Calculated properties

| Formula | Space group | System | Method | Remark | Result |
|---|---|---|---|---|---|
| amorphous HfO₂ with 6.7 OH per 100 Å² of surface | - | reaction HfCl4 → HfCl3* + Cl* at a full inhibitor layer of acetic acid (bound by AcOH + OH* → C2H3O2* + H2O; 6.7 per nm²), 1.19 nm² cell, gas at 10 Pa | transition-state theory on r2SCAN+rVV10 | not checked against measurements; from a constrained structure, not a true saddle; one patch of a glass that a learned potential made; other bonds change too; with estimated vibrations | Arrhenius activation energy for reaction from the adsorbed state (250 °C) 4.21 eV; log10 of the prefactor of the reaction from the adsorbed state in s⁻¹ at 250 °C 13.1; log10 of the rate constant from the adsorbed state in s⁻¹ at 250 °C -27.4; log10 of the reactive uptake coefficient at 250 °C -31.9 |
| amorphous In-Ga oxide (In:Ga = 1:5) | - | O atom (bonded to 1 In and 2 Ga at 1.85 to 2.12 Å), defect-free, quenched sample 1 | r2SCAN | such values missed their lab check; a learned potential made the glass | ¹⁷O quadrupolar coupling constant C_Q 6.27 MHz; η (EFG) 0.18 |
| gaseous BeBr2 | - | name: beryllium dibromide | ωB97M-V//ωB97X-D3(BJ) | - | weight of Be-centered 2s orbitals in the relaxed anion's excess-electron orbital 52 %; weight of Br-centered 4p orbitals in the relaxed anion's excess-electron orbital 14 %; portion of the geometry-optimised anion's extra-electron orbital falling outside the shells occupied in the free atoms 31 %; r_rms of the extra electron's orbital in the relaxed anion 2.3 angstrom |
| surface reaction Al(N(CH₃)₂)3(ads) + CoCl₂(ads) → Al(N(CH₃)₂)3Cl(ads) + CoCl(ads) on Al/Co-terminated CoAl(110) | - | - | harmonic transition-state theory on optB88-vdW//rev-vdW-DF2 | the same calculation in rev-vdW-DF2 missed its lab check on barriers; the program warned about an electronic state; the barrier may be far too high, as the path may not begin at the reactant's lowest pose | common logarithm of the rate constant of the back reaction in s⁻¹ per site, at 300 °C and unit coverages 2.0 |
| gas-phase reaction ZrPh(OMe)3 → Zr(OMe)3 + Ph | - | - | a collision-limit estimate on CCSD(T)//PBE0-D3(BJ) | not checked against measurements | log10 of the upper-bound first-order rate constant (s⁻¹) in the high-pressure limit at 200 °C -18.4; log10 of the upper-bound first-order rate constant (s⁻¹) in the high-pressure limit at 300 °C -11.7; log10 of the upper-bound first-order rate constant (s⁻¹) in the high-pressure limit at 400 °C -7.1 |
| orthorhombic nickel monosilicide (NiSi) | Pnma, No. 62 | cleavage fracture on (001) planes, MnP-type structure, axes b < a < c, cut between atomic planes 0.93 Å apart, with Si outermost on both sides | r2SCAN | not checked against measurements | work of cleavage into two relaxed (1×1) surfaces 4.14 J/m^2; ideal work of separation W_sep to create two unrelaxed surfaces 4.39 J/m^2; σ_max of the rigid traction–separation curve 30.7 GPa; opening displacement at peak traction 0.6 angstrom; unrelaxed cleavage energy per broken bond 0.59 eV |
| exit-channel complex of the gas-phase TaCl₅ + Si₂Cl₆ → Ta(SiCl₃)Cl₄ + SiCl₄ silylation | - | singlet | PW6B95-D3(BJ)//ωB97X-D3(BJ) | not checked against measurements | relative enthalpy ΔH at 298 K (isolated reactants taken as zero) 1.8 kJ/mol |
| oxygen vacancy in amorphous In–Ga–Zn–O (In:Ga:Zn = 4:2:3) | - | 168-atom sample no. 4 | HSE06 + transition-state theory with r2SCAN prefactors | a learned potential made the glass; not checked against measurements | log10 of the defect diffusivity in cm²/s, charge +2, 100 °C -18.6; log10 of the defect diffusivity in cm²/s, charge +2, 200 °C -15.2; log10 of the defect diffusivity in cm²/s, charge +2, 300 °C -12.9; log10 of the defect diffusivity in cm²/s, charge +2, 400 °C -11.3 |
| silicon (100) surface in the 2×1 reconstruction with one hydrogen atom bonded to each dimer atom | - | In atom (in CH3In; bonded to C, and to 2 Si of the surface) of reacted InMe3 (split into CH3In (on Si) and 2 × CH3 (on Si)), coverage 0.85 per nm² | HSE06 ΔSCF on r2SCAN+rVV10 geometries | not checked against measurements; other products may be lower | ΔBE(In 3d5/2) vs. In bonded to 3 C in InMe3(g) -1.35 eV |
| bare W(110) | - | reaction Hf(NEtMe)4 → C12H31HfN4* + H* (by C-H scission; Hf(NEtMe)4 = tetrakis(ethylmethylamido)hafnium) at a full inhibitor layer of aniline (bound by aniline → C6H6N* + ½ H2; 2.0 per nm²), 1.48 nm² cell | r2SCAN+rVV10 | not checked against measurements | reaction energy before product desorption, relative to the separated reactants -1.44 eV |
| reaction Ru(dmbd)* → Ru* + dmbd* on Ru/Si-terminated CsCl-type RuSi(110) | - | dmbd: 2,3-dimethylbutadiene | harmonic transition-state theory on optB88-vdW//rev-vdW-DF2 | the same calculation in rev-vdW-DF2 missed its lab check on barriers; the barrier may be too low, as DFT didn't follow the whole path; DFT didn't follow the whole path; the saddle is mainly another motion than the bond's breaking | lg(k_fwd/s⁻¹) at 200 °C -6.7; lg(k_fwd/s⁻¹) at 300 °C -3.2; lg(k_fwd/s⁻¹) at 400 °C -0.8; common logarithm of the rate constant of the back reaction in s⁻¹ per site, at 300 °C and unit coverages 8.2 |
| gaseous chlorotrimethylsilane (SiMe3Cl) | - | Cl atom (bonded to Si), isolated molecule | PBEsol ΔSCF on r2SCAN+rVV10 geometries | - | Cl 2p3/2 binding energy (referenced to the vacuum level, calibrated to one measured line) 205.32 eV; Cl 2p3/2 binding energy shift relative to Cl bonded to H in gas-phase HCl -2.07 eV |
| interstitial vanadium inside the layer in free-standing monolayer 2H-MoTe2 | - | - | rev-vdW-DF2 | not checked against measurements | binding energy of the free neutral atom to the sheet (positive if bound) 4.54 eV |
| cubic indium sesquioxide | - | hydrogen interstitial defect complexed with an oxygen self-interstitial, charge +1, C1 symmetry, local vibrational mode: the 3rd highest of 4, a bend or wag of H across its bond to O | r2SCAN | - | change in harmonic wavenumber upon deuteration at the defect's H site -274.9 cm⁻¹; ν(H)/ν(D) (harmonic, H → D at the defect) 1.371 |
| reaction Al(N(CH3)2)2I* → Al(N(CH3)2)I* + N(CH3)2* on Al-terminated θ-CuAl2(001) | - | - | rev-vdW-DF2 | - | stretched Al-N bond length in the TS geometry (bond breaking) 3.20 angstrom; transition-state imaginary-mode wavenumber with immobile slab atoms, sign dropped 91 cm⁻¹; q_ads(TS), net Bader charge -1.48 e; ZPVE correction to the forward barrier height -0.06 eV |
| HfZrO4 | P21 | Ta on Zr's site, an ordered alloy | HSE06 | spin-orbit coupling matters here, and is left out; less sure for a partly filled d or f shell; the host's gap may be too narrow; this method missed its lab check | E(+1/0) - E_VBM 4.67 eV; E_CBM - E(+1/0) 1.08 eV; E(0/-1) - E_VBM 5.12 eV; E_CBM - E(0/-1) 0.62 eV |